DFT results

the gas-phase dissociative electron attachment e⁻ + Mo(O2CH) → Mo⁻ + O2CH; CCSD(T)//ωB97X-D3(BJ) (remark: not checked against measurements); 0 K thermochemical limit for the reaction 3.10 eV
gas-phase reaction In(OEt) → InH + MeCHO; ωB97M-V (remark: not checked against measurements; the saddle lies below the separated products); one-step enthalpy of the transition state relative to the reactants at 298 K 127.5 kJ/mol; Gibbs activation energy of the one-step reaction at 298 K and 1 bar 127 kJ/mol; Gibbs activation energy of the one-step reaction at 500 K and 1 bar 126 kJ/mol; Gibbs activation energy of the one-step reaction at 700 K and 1 bar 123 kJ/mol; ΔS‡ (298 K, 1 bar), one step 0 J/(mol K)
diamond cubic silicon, nitrogen-germanium pair (N<sub>i</sub>–Ge<sub>Si</sub>), charge 0, spin 1/2, about Cs symmetry, nucleus: Ge with 4 Si at 2.41 to 2.49 Å, part of the defect, 3.98 Å from the atom with the most spin; r2SCAN on HSE06 geometries (remark: the isotropic part lacks core polarization); ⁷³Ge isotropic HF parameter a -0.25 MHz; anisotropic ⁷³Ge hyperfine coupling constant b (A∥ = a + 2b) 0.04 MHz
a-SiO<sub>2</sub> with a surface OH coverage of 4.1 per nm², reaction O-H* + Ru(EtCp)2 → O-Ru(EtCp)* + EtCpH (Ru(EtCp)2 = bis(ethylcyclopentadienyl)ruthenium) at a full inhibitor layer of (3-aminopropyl)triethoxysilane (bound by APTES + H* → SiC7H18NO2* + C2H6O; 1.4 per nm²), 1.45 nm² cell; optB88-vdW//r2SCAN+rVV10 (remark: not checked against measurements; one patch of a glass that a learned potential made; the slab has a lower form); reaction energy from the separated reactants to the adsorbed products 0.76 eV
amorphous Si<sub>3</sub>N<sub>4</sub> with surface densities of 4.3 NH<sub>2</sub> and 4.3 NH per nm², reaction Ru(tmm)(CO)3 → Ru(tmm)(CO)2* + CO (Ru(tmm)(CO)3 = tricarbonyl(trimethylenemethane)ruthenium) at a full inhibitor layer of benzotriazole (bound by benzotriazole + NH2* → C6H4N3* + NH3; 3.4 per nm²), 1.16 nm² cell, gas at 10 Pa; transition-state theory on optB88-vdW//r2SCAN+rVV10 (remark: not checked against measurements; from a constrained structure, not a true saddle; its edge-sharing tetrahedra may be unusually reactive; one patch of a glass that a learned potential made; the final products' energy is unknown; the slab has a lower form; with estimated vibrations); log10 of the net rate per site in s⁻¹ at 150 °C, for this reaction in the absence of competing ones -34.4; log10 of the net rate per site in s⁻¹ at 250 °C, for this reaction in the absence of competing ones -27.9; log10 of the net rate per site in s⁻¹ at 350 °C, for this reaction in the absence of competing ones -23.4
cubic ruthenium aluminide (Pm-3m); PBEsol on rescaled r2SCAN geometries (remark: not checked against measurements); bulk ballistic conductance per unit area along [001] at 300 K 1.28 ×10¹⁵ S/m²
interstitial Cl in amorphous Ga2O3, at a site where it rests at charge -1 as a chloride ion, with Cl bonded to Ga at 2.24 Å, Ga at 2.67 Å, Fermi level at the conduction band minimum, against ½Cl2; DFT-r2SCAN (remark: a learned potential made the glass; not checked against measurements; one site in one model); formation energy at charge -1 -1.19 eV
bare TiN(100) against amorphous SiO<sub>2</sub> terminated by 4.1 OH per nm², initial uptake of HfCl4 after the inhibitor acetylacetone (enol) (100 Pa; a layer with a one-molecule gap in each cell wherever it stays), precursor at 10 Pa; transition-state theory on r2SCAN+rVV10 (no better than guessing on published processes) (remark: this method missed its lab check on sticking probabilities; first steps on ideal surfaces, not a film's selectivity; one patch of a glass that a learned potential made; the slab has a lower form; this approach missed its lab check on selectivity; uptake on TiN(100) is rough); log₁₀(r(TiN(100))/r(SiO<sub>2</sub>)), T = 150 °C 0.0; log₁₀(r(TiN(100))/r(SiO<sub>2</sub>)), T = 250 °C 0.0; log₁₀(r(TiN(100))/r(SiO<sub>2</sub>)), T = 350 °C 0.0
NiRhAs (P4/nmm), r2SCAN structure; LAK + Boltzmann transport with a constant relaxation time (remark: the same calculation in r2SCAN missed its lab check on Hall coefficients for a constant mean free path); 295 K ordinary Hall coeff. (low field, B along a, − for electrons, + for holes) -3.85 ×10⁻¹⁰ m³/C; initial slope dρ_H/dB of the ordinary Hall resistivity at 295 K for B ∥ c (negative if electron-like) 2.60 ×10⁻¹⁰ m³/C; ordinary R<sub>H</sub> at 295 K (low-field limit, directional average, negative if electron-like) -1.70 ×10⁻¹⁰ m³/C
a free-standing (111) film of 5 cation layers cut from polar orthorhombic (Pca21) HfO2, polar axis c, with 1 × (O added as a peroxide) on each face per 45 Å² cell; r2SCAN+rVV10 (remark: not checked against measurements); mean bond length of peroxide O bound to 1 cation (at the polarization's negative face) 2.06 Å; mean Bader charge of peroxide O bound to 1 cation (at the polarization's negative face) -0.59 e; mean bond length of peroxide O bound to 2 cations (at the polarization's negative face) 2.17 Å; mean Bader charge of peroxide O bound to 2 cations (at the polarization's negative face) -0.74 e
Rh(acac)(cod) adsorbed on Rh(111) precovered with 3.8 NH per nm², 1.57 nm² cell, acac: acetylacetonate, cod: 1,5-cyclooctadiene; RPBE//rev-vdW-DF2 (remark: the same calculation in rev-vdW-DF2 missed its lab check on clean surfaces); adsorbate binding energy (negative = attractive) 1.40 eV; adsorption energy relative to that on the clean surface (positive = destabilized) 0.89 eV
rutile TiO2 (P42/mnm), Be on Ti's site; DD-RSH-CAM; highest stable charge q 2 e; minimum stable charge state -2 e